Formula, Space group, System, Method, Remark, Result
ordered CsAgSe0.5Te0.5, P-6m2, -, LDA, -, formation energy -0.7 eV per atom
ordered ZrCuGe0.5Si0.5Sb, P-4m2, in the Zr2Cu2GeSiAs2 lattice, r²SCAN, -, mean distance to the nearest neighbour 2.618 Å; mean distance from the Sb site to its 8 nearest neighbours 2.672 Å
Ge2Si3C3, P3m1, +4.5% shear strain between [11-20] and [1-100], r²SCAN, -, lowest optical phonon at the zone centre (negative if imaginary) 70.69 cm⁻¹
yttrium aluminum silicide (YAlSi), P-62m, -, r²SCAN, doubtful, resistivity from phonons at 300 K (in the basal plane) 125.7 μΩ cm; resistivity from phonons at 300 K (along c) 69.30 μΩ cm; electron-phonon coupling constant λ 0.402; electrons' mean free path at 300 K 5.941 nm
ordered Ta0.5Nb0.5W0.5Mo0.5, I4/mmm, -1% (001) biaxial strain, r²SCAN+SOC, -, "density of states within about 0.2 eV of the Fermi level 0.615 states/eV per atom; energy relative to the unstrained cell 4.316 meV/atom; mean in-plane stress, positive in tension -4.150 GPa"
Mg2CdZnS4, P-42m, -, PBEsol+U, -, volume 22 Å³ per atom
ordered In0.25Ga0.75P0.75Sb0.25, R3m, "+1% (0001) biaxial strain, out-of-plane dimension fixed", HSE06, -, "calculated smallest direct gap 0.335 eV; energy relative to the unstrained cell 2.531 meV/atom; mean in-plane stress, positive in tension 1.678 GPa"
LiTiRhPb intermetallic, F-43m, at p = 5 GPa, r²SCAN, -, lowest optical phonon at the zone centre (negative if imaginary) 173.4 cm⁻¹; mean electronic relative permittivity 20.54; long-wavelength refractive index (mean over directions) 4.532; birefringence (extraordinary less ordinary index) 0.000